Calculated properties

InGaZnO4 in a low-density amorphous state at 5.53 g/cm³, Zn atom (bonded to 5 O; 3.78 Å from the defect) at an O vacancy holding two H (charge 0; as two H on metals; the missing O was bonded to 4 In; nearest metals In at 2.1 Å, In at 2.3 Å, In at 2.3 Å, In at 2.5 Å and Zn at 3.5 Å) by LAK on r²SCAN geometries (remark: such values missed their lab check; a learned potential made the glass; the structure isn't a minimum in HSE06; the sign means little, as η is near 1) → zinc-67 quadrupolar coupling C_Q -6.4 MHz